We ran transition-state theory on optB88-vdW//r²SCAN+rVV10 (no better than guessing on published processes) on the initial uptake of tetrakis(tert-butoxo)hafnium with no inhibitor on bare Cu(111) versus 4H-SiC(0001), with one H on each top Si atom (precursor supplied at 10 Pa) (remark: r2SCAN+rVV10 missed its lab check on sticking probabilities; first steps on ideal surfaces, not a film's selectivity; this approach missed its lab check on selectivity; uptake on H-terminated SiC is rough) and found that its log10 of the uptake rate on Cu(111) over that on H-terminated SiC (150 °C) is 24.9.